1. InGaZnO4 (amorphous, low density, 5.24 g/cm³), O vacancy (charge +1; the missing O was bonded to 1 In, 1 Ga and 1 Zn; nearest metals In at 1.8 Å, Zn at 2.1 Å, Ga at 2.8 Å, In at 3.0 Å and Ga at 3.3 Å): LAK on r2SCAN geometries (remark: not checked against measurements; a learned potential made the glass; this form is never the stable one in HSE06) second-moment width √M2 of the full In, Ga and H ESR hyperfine envelope 500.1 mT, RMS field spread σB of the whole In, Ga and H EPR hyperfine pattern about its center of gravity (largest single-nucleus contribution excluded) 9.2 mT, spin PR (fraction of the ~170-atom supercell) 0.030
2. GaN, Re substituting for Ga: r2SCAN with HSE06 band edges (remark: such peaks were too low in GaN) vertical emission energy for radiative hole capture by the +1 state 1.58 eV
3. clean Si(100) surface with the p(2×2) buckled-dimer reconstruction, one impact of a neutral 5 eV Cl atom, normal incidence, impact parameters 1.79 Å to top-layer Si and 0.84 Å to Si at depth 1.4 Å, slab at 0 K, depth measured from the topmost host atom, positive inward: r2SCAN molecular dynamics (remark: one trajectory, not a mean) slab KE at t = 59.3 fs 3.53 eV, slab KE at t = 80.6 fs 3.82 eV, slab KE at t = 109.8 fs 2.18 eV, slab KE at t = 151.8 fs 1.48 eV, slab KE at t = 193.8 fs 3.07 eV, slab KE at t = 235.8 fs 3.84 eV
4. In-Ga-Zn oxide (amorphous, 10:1:1 metal atomic ratio), O atom (bonded to 4 In at 2.15 to 2.32 Å), quenched structure 4, no defects: LAK on r2SCAN geometries (remark: such values missed their lab check; a learned potential made the glass) NQCC C_Q for ¹⁷O 4.29 MHz
5. α-quartz SiO2 [P3_221], Ir substituting for Si, charge -3, spin 1, about C1 symmetry, nucleus: Si with 3 O at 1.66 to 1.68 Å and 1 Ir at 2.23 Å, 2.23 Å from the atom with the most spin: HSE06 (remark: the ground state is unsure) local spin population from Voronoi analysis -0.009 electrons, s contribution to the site's PAW-sphere spin magnetisation -0.005 electrons, PAW-sphere p spin population of the atom -0.007 electrons, d contribution to the site's PAW-sphere spin magnetisation -0.001 electrons
6. Si0.5Ge0.5(100)-(2×1):H (one H bonded to each dimer atom), band of the umbrella of CH3 bonded to N (mixed with the antisymmetric deformation of CH3 bonded to N; 7 modes per cell) at the reacting site after the step Si-H* + Hf(NMe2)4 → Si-Hf(NMe2)3* + HNMe2, A_cell = 1.2 nm²: PBEsol (remark: one random arrangement of the alloy; the product may have lower forms) intensity-weighted band centre (harmonic) 1382 cm⁻¹
7. Ir(111), with a quarter layer of O in fcc hollows (2×2), etch step *Ir + *OH + HBr(g) → *Ir-Br + H2O(g) (HBr turning OH into H2O; once the site has reacted with 1 HBr), 1.02 nm² cell: r2SCAN+rVV10 (remark: the reference surface relaxed to a lower form) ΔZPE_ads (before reaction) 0.07 eV, reaction ZPE change, ΔZPE_rxn (separated products minus separated reactants) 0.09 eV
8. an isolated pair of neutral Te and Hf atoms, lowest electronic state found, relative to the separate atoms: scalar-relativistic r2SCAN (remark: not checked against measurements; lacks spin-orbit coupling, which matters here) pair interaction energy at an interatomic distance of 1.8 Å 8.148 eV, pair interaction energy at an interatomic distance of 2 Å 0.388 eV, pair interaction energy at an interatomic distance of 2.2 Å -3.066 eV, pair interaction energy at an interatomic distance of 2.4 Å -4.284 eV